Calculated properties

Ti$_{4}$Mn (I4/m) was studied in DFT (r2SCAN), where its magnetic moment equals 0.00 μB/atom.
Within DFT (r2SCAN), WSe$_{2}$ (tungsten diselenide) (Pnma) is found to have a magnetic moment of 0.00 μB/atom.
Na$_{9}$ZnMn$_{2}$O$_{3}$F$_{9}$ (R3m) was studied in r²SCAN+U, where its magnetic moment equals 0.00 μB/atom.
Within DFT (r2SCAN), Fe$_{2}$Ga$_{3}$Al$_{5}$ (R-3m) is found to have a magnetic moment of 0.37 μB/atom.
Within DFT (r2SCAN), Fe2RhGe (F-43m) is found to have a magnetic moment of 1.36 μB/atom.
Within DFT (r2SCAN), CaZn$_{2}$O$_{3}$ (Imm2) is found to have a magnetic moment of 0.00 μB/atom.
Within DFT (r2SCAN), CaMgFeTe$_{3}$ (P4mm) is found to have a magnetic moment of 0.00 μB/atom.
Within DFT (r2SCAN), Mn$_{3}$Co (Immm) (remark: the magnetic order is undecided) is found to have a magnetic moment of 0.00 μB/atom.
Within DFT (r2SCAN), Li$_{5}$BeMn$_{2}$N$_{3}$S (Pc) is found to have a magnetic moment of 0.00 μB/atom.
Within DFT (r2SCAN), YNiPt (Imma) is found to have a magnetic moment of 0.00 μB/atom.
Within DFT (r2SCAN), Y9ScB14O3 (P3m1) is found to have a magnetic moment of 0.00 μB/atom.
Mo$_{9}$Ge (P4/m) was studied in DFT (r2SCAN), where its magnetic moment equals 0.00 μB/atom.